monoclinic zirconium dioxide, point defect Co_Zr, lowest-energy configuration for each charge state
functional: r2SCAN
remark: the supercell may bias an open shell's anisotropy; not checked against measurements
min eig(Pij), elastic dipole tensor, q = -1, EF − E_VBM = 0 (positive for expansion): -7.2 eV
median eigenvalue of Pij for q = -1 and EF = Ev (positive = lattice expansion): -2.2 eV
maximum eigenvalue of the elastic dipole tensor Pij for q = -1 and EF = E_VBM (positive = expansive): -1.0 eV

Ir(111), with a quarter layer of O in fcc hollows (2×2), surface Ir atom (bonded to H and 9 Ir; 1.2 Å below the adsorbate-free surface's top heavy atom) beside reacted PH3 (split into HP (on Ir and O), OH (with O from the slab, with no bond to the surface) and H (on Ir)), coverage 0.98 per nm²
functional: r2SCAN+rVV10
remark: other products may be lower
Ir-H bond distance: 1.84 angstrom
shortest Ir–Ir bond length: 2.68 angstrom
upper end of the Ir–Ir bond-length range: 2.77 angstrom

gaseous GaH3(NMe3)⁺, doublet, cation of: trihydrido(trimethylamine)gallium
functional: ωB97X-D3(BJ)
shortest Ga–H bond length (central atom to ligand): 1.534 angstrom
longest Ga–H distance from the central atom to a ligand: 1.663 angstrom
Ga–N separation: 1.999 angstrom
smallest H–Ga–H bond angle: 58 degrees
∠(H–Ga–H)_max: 130 degrees
smallest angle subtended at gallium by its hydrogen and nitrogen neighbours: 106 degrees

a-SiN:H with 20 at.% H (Si44N62H26 model), one CO molecule, at the bottleneck of one cell, in a ring of 6 Si and 6 N atoms, centered 0.84 Å from the nearest atom of the unperturbed glass, shortest contact C–H 1.89 Å
functional: rev-vdW-DF2 on r2SCAN+rVV10 geometries
remark: not checked against measurements; the glass is a bond-switching model; for the intact gas, which may also react with the glass
permeation energy barrier ΔE_perm (top of the easiest pathway through the glass, with the free gas as zero): 3.41 eV
ETS − E_min for diffusion (TS: highest point of the easiest path through the glass, min: lowest-energy site): 3.82 eV

Σ13 (431)[-111] symmetric tilt grain boundary in CsCl-type RuAl
functional: PBEsol + Landauer transport
remark: the same calculation in r2SCAN missed its lab check on pure metals' clean boundaries; its magnetic state is unsure
spin-resolved specific resistance (spin up): 2.12 fΩ m²
spin-down areal resistance: 2.12 fΩ m²

e + IrOF2 → F + IrOF+ + 2e (dissociative ionization, gas phase)
functional: PBE0-D3(BJ)//ωB97X-D3(BJ)
remark: not checked against measurements
Eth (thermochemical, 0 K): 13.89 eV

gas-phase reaction ZrF4(NMe3) → ZrF4 + NMe3
functional: a collision-limit estimate on ωB97M-V//PBE0-D3(BJ)
remark: not checked against measurements
log10 of the upper-bound first-order rate constant (s⁻¹) in the high-pressure limit at 200 °C: 6.0
log10 of the upper-bound first-order rate constant (s⁻¹) in the high-pressure limit at 300 °C: 8.2
log10 of the upper-bound first-order rate constant (s⁻¹) in the high-pressure limit at 400 °C: 9.6

wurtzite AlN co-doped with Zn (25% of cation sites) and Zr (25% of cation sites), unstressed, disorder represented by a single Al24Zn12Zr12N48 quasirandom cell
functional: HSE06 on r2SCAN+rVV10 geometries
remark: this method missed its lab check
calculated bandgap energy (counting any defect levels): 2.75 eV

complexation reaction [In(H2O)6]³⁺ + C6H15NO3 = [In(C6H15NO3)(H2O)3]³⁺ + 3 H2O in water, ligand, in any protonation state: triethanolamine
functional: r2SCAN-D4/SMD//B3LYP-D4 with no outer waters
remark: the same calculation in ωB97M-V/SMD missed its lab check; the method's mean absolute error on like measurements is 8.8 log units
base-10 logarithm of the binding constant K at 25 °C: 12.8

aqueous conversion of [Co(C2H3O2)(H2O)5]⁺ (octahedral, quartet, ligand bound by 1 carboxyl O) to [Co(C2H3O2)(H2O)3]⁺ (trigonal bipyramidal, quartet, ligand bound by 2 carboxyl O), balanced by liquid water; ligand, in any protonation state: acetate
functional: LC-ωPBE-D3(BJ)/SMD//B3LYP-D4 with no outer waters
remark: not checked against measurements
standard Gibbs free energy change at 25 °C: 7.4 kJ/mol

the reaction Sc(MeCp)3* → Sc(MeCp)2* + (MeCp)* on Al/Sc-terminated Al3Sc(111)
functional: rev-vdW-DF2
remark: this method missed its lab check; only an estimate, as no saddle converged
forward activation barrier from the adsorbed reactant: 0.79 eV
ETS relative to the gas-phase reactant: -0.84 eV

bare Cu(100) surface, ordered monolayer of the phosphonic acid C18H39O3P (R-PO(OH)2 → RPO3H* + ½ H2, R = octadecyl), 2-molecule cell, 5.26 molecules/nm²
functional: BEEF-vdW on rev-vdW-DF2 geometries
remark: not checked against measurements; a proton has passed between the heads, so the equation gives their average form
per-molecule reaction energy ΔEr (from the uncoated surface and gaseous reactant, ΔEr < 0 favorable): -2.25 eV

dissociative electron attachment to gas-phase SiCl yielding Cl⁻ and Si
functional: ωB97M-V//ωB97X-D3(BJ)
remark: not checked against measurements
Eth (thermochemical, 0 K): 0.88 eV

a-In-Zn-O (cation ratio In:Zn = 1:1), Zn atom (neighbours O at 1.91, 1.94, 2.03 and 2.03 Å; nearest metal Zn at 2.94 Å; 4.0 Å from the defect) at an O vacancy (charge +2; the missing O was bonded to 4 In; nearest metals In at 2.1 Å, In at 2.3 Å, In at 2.6 Å, In at 2.7 Å and Zn at 3.0 Å)
functional: r2SCAN ΔSCF
remark: not checked against measurements; a learned potential made the glass; includes a lasting rearrangement of the glass; without the cell's charged background, about 0.2 eV higher per unit of positive charge
Zn 2p core-level shift (CLS) from the mean Zn binding energy in the pristine film: -0.04 eV

gas-phase dissociation MoCl5(NHtBu)⁻ (in loosely held pieces) → MoCl4(NHtBu) + Cl⁻
functional: ωB97M-V//ωB97X-D3(BJ)
remark: not checked against measurements; far from the other functionals
reaction energy for dissociation at 0 K: 2.75 eV

Al2SiO5 glass, reaction Si-O + NH3 → Si-NH2 + H-O of one molecule with one Si-O bond, single representative site, bond length 1.61 Å, bond angle 150° at the leaving O, nearest neighbors 4 O for the attacked Si and 1 Si and 1 Al for the leaving O
functional: transition-state theory on r2SCAN+rVV10
remark: not checked against measurements; a learned potential made the glass; other bonds change too; may be several orders of magnitude too high; the search is unsure in glasses with a metal; the highest of 2 saddles; includes the molecule's move from another atom, where it may react more easily; the attacked bond doesn't fully break; a higher saddle may lie on the way; no tunnelling or back reaction
log₁₀ k (k in s⁻¹, from the reactant complex, 25 °C): -3.7

gas-phase dissociation SnMe(NH2)3 → SnMe(NH2)2 + NH2
functional: r2SCAN-D4//ωB97X-D3(BJ)
remark: not checked against measurements
bond cleavage energy at 0 K: 2.86 eV

corundum (aluminum oxide), C_Al–Cl_O, charge state +2, C1 symmetry
functional: HSE06 at r2SCAN's lattice
average distance between the defect C atom and 3 neighboring O atoms: 1.287 angstrom

layered hexagonal (held flat) Al0.67Sc0.33N with Y on 2.08% of the cation sites, stress-free, one quasi-random Al31Sc16YN48 cell
functional: r2SCAN
remark: not checked against measurements
relative energy with respect to the wurtzite phase: 87.9 meV per formula unit

isolated neutral Cu–Pb diatomic system, lowest potential curve found, separated-atom asymptote set to zero
functional: scalar-relativistic LDA
remark: not checked against measurements; lacks spin-orbit coupling, which matters here
interatomic potential at 1 Å: 195.3 eV
interatomic potential at 1.1 Å: 122.5 eV
interatomic potential at 1.2 Å: 76.30 eV
interatomic potential at 1.3 Å: 47.52 eV
interatomic potential at 1.4 Å: 29.43 eV
interatomic potential at 1.5 Å: 17.90 eV

clean Al(111) surface, C atom (in C8H10O2Ru; bonded to O and Ru; one of 2 alike) of the adsorbed product of the step Ru(dmbd)(CO)3 → Ru(dmbd)(CO)2* + CO* (dmbd = 2,3-dimethylbutadiene), 0.91 nm⁻² coverage
functional: PBEsol ΔSCF on r2SCAN+rVV10 geometries
remark: not checked against measurements; the product may have lower forms
shift in carbon 1s binding energy, after adding the work function of the surface without adsorbates, from that of carbon bonded to oxygen and ruthenium in Ru(dmbd)(CO)3 vapor: -2.26 eV

tetragonal (P42/nmc) Hf0.5Zr0.5O2 with Ge on 6.25% of the cation sites and uncompensated vacancies on 1.56% of the O sites, stress-free, one quasi-random Hf15Zr15Ge2O63 cell
functional: HSE06 on r2SCAN+rVV10 geometries
remark: not checked against measurements; the tetragonal cell is distorted, and is tetragonal only on average
E_HOMO − E_HOMO(polar Pca2_1 phase), anion-aligned: 0.23 eV
conduction-band offset relative to the polar Pca21 phase (anion-aligned): 0.45 eV

the gas-phase dissociative electron attachment e⁻ + triaz → CH3CHNNNCH(CH3)2 + CH3⁻, parent molecule: the neutral radical of the 1,3-diisopropyltriazenido ligand
functional: B2GP-PLYP-D3(BJ)//ωB97X-D3(BJ)
remark: not checked against measurements
Eth (thermochemical, 0 K): 1.02 eV

a-InGaZnO4 (low density, 5.53 g/cc), Ga atom (bonded to 4 O; 3.17 Å from the defect) at an O vacancy holding two H (charge 0; as two H on metals; the missing O was bonded to 2 In and 1 Zn; nearest metals In at 2.0 Å, Zn at 2.1 Å, In at 2.1 Å, Zn at 3.6 Å and Zn at 3.6 Å)
functional: LAK on r2SCAN geometries
remark: such values missed their lab check; a learned potential made the glass
nuclear quadrupole coupling constant C_Q of ⁷¹Ga: 19.2 MHz